Calculated properties

Within DFT (r2SCAN), the Si-Al pair (Si_Hf–Al_Hf) in monoclinic HfO2 is found to have a metastable transition level ε(-1/-2) measured from the VBM of 4.58 eV.